Ba4In6O13 (space group No. 45), free carriers (electrons) / r2SCAN + spin-orbit coupling (remark: The undoped crystal's own electrons and holes change the coefficient by 10 μV/K or more up to 10¹⁸ per cm³ at 900 K, and the second set's often at heavier doping and lower temperature too. Those values hang on the gap, and on giving electrons and holes the same relaxation time. r2SCAN usually makes a gap too narrow. HSE06 gives these bands a gap of 1.65 eV) / thermopower at 300 K for a doping level of 1e+18 cm⁻³: -332 μV K⁻¹ / thermopower at 300 K for a doping level of 1e+19 cm⁻³: -151 μV K⁻¹ / thermopower at 300 K for a doping level of 1e+20 cm⁻³: -42 μV K⁻¹
TiGe2O6 (space group C2/c), at 600 K / r²SCAN / lattice thermal conductivity κL: 1.8 W/mK / κL (isotopically pure): 1.8 W/mK / lattice thermal conductivity κL for 100 nm grains: 1.7 W/mK / phonon thermal diffusivity: 0.61 mm²/s / volumetric heat capacity at constant volume: 2.89 MJ/(m³ K) / specific-heat-weighted anharmonic phonon linewidth in percent of frequency: 6.5